First-principles data

Q: What does rMS-RPBEl give for BaIrNiCu (R3m, No. 160)?
A: The formation energy is -0.03 eV/atom.

Task: estimate the r2SCAN result for KMg2Cd2Bi3 (R-3m, No. 166).
Answer: formation energy -0.31 eV/atom

Task: estimate the PET-OMat-S (machine-learned potential) result for CuZn3Te4 (P-43m, No. 215).
Answer: formation energy -0.35 eV/atom

Task: estimate the PET-OMat-S (machine-learned potential) result for Cu2GaAsSe4 (I-42m, No. 121).
Answer: formation energy -0.23 eV/atom

Task: estimate the PET-OMat-S (machine-learned potential) result for In2Ga2AlN5 (I-4m2).
Answer: formation energy -0.43 eV/atom

Task: estimate the SG4 result for W3Si5Ge (C2, No. 5).
Answer: formation energy -0.38 eV/atom

Task: estimate the PBEsol result for Ta5NbN6 (Imm2, No. 44).
Answer: formation energy -1.34 eV/atom

Q: What does r2SCAN-L give for TiRuCu (I4mm, No. 107)?
A: The formation energy is -0.26 eV/atom.